Crystal & System & Theory & Remark & Result \\
\hline
interstitial H in amorphous Ga-Zn-O with an Ga/Zn atomic ratio of 1/1 & number of atoms: 162, sample index: 3 & DD-PBE0 + transition-state theory with r²SCAN prefactors & a learned potential made the glass; the activation energy is too high, to judge by measurements & log₁₀(D₀ / cm² s⁻¹) for charge state +1, 100–400 °C -0.2 \\
interstitial H in amorphous In-Ga-Zn-O with an In:Ga:Zn atomic ratio of 2:3:1 & number of atoms: 174, sample index: 6 & HSE06 + transition-state theory with r²SCAN prefactors & a learned potential made the glass; the activation energy is too high, to judge by measurements & log₁₀(D₀ / cm² s⁻¹) for charge state +1, 100–400 °C -2.0 \\
an O vacancy in amorphous In-Ga oxide (In:Ga = 1:2) & 180-atom sample no. 7 & HSE06 (relaxed in HSE06) + transition-state theory with r²SCAN prefactors & a learned potential made the glass; not checked against measurements & log₁₀(D₀ / cm² s⁻¹) for charge state +2, 100–400 °C -0.9 \\
oxygen vacancy in amorphous In–Zn–O (In:Zn = 5:1) & number of atoms: 174, sample index: 3 & HISS + transition-state theory with r²SCAN prefactors & a learned potential made the glass; not checked against measurements; corrected for the glass's own relaxation & log₁₀(D₀ / cm² s⁻¹) for charge state +2, 100–400 °C -0.5 \\
amorphous Ga₂O₃ containing an H_i defect & number of atoms: 180, sample index: 7 & HSE06 + transition-state theory with r²SCAN prefactors & a learned potential made the glass; the activation energy is too high, to judge by measurements & log₁₀(D₀ / cm² s⁻¹) for charge state +1, 100–400 °C -1.8 \\
amorphous In₂O₃ containing an H_i defect & number of atoms: 180, sample index: 4 & HSE06 (relaxed in HSE06) + transition-state theory with r²SCAN prefactors & a learned potential made the glass; the activation energy is too high, to judge by measurements & log₁₀(D₀ / cm² s⁻¹) for charge state +1, 100–400 °C -1.0 \\
interstitial H in amorphous In-Ga-Zn-O with an In:Ga:Zn atomic ratio of 1:1:2 & number of atoms: 162, sample index: 4 & DD-PBE0 + transition-state theory with r²SCAN prefactors & a learned potential made the glass; the activation energy is too high, to judge by measurements & log₁₀(D₀ / cm² s⁻¹) for charge state +1, 100–400 °C -1.7 \\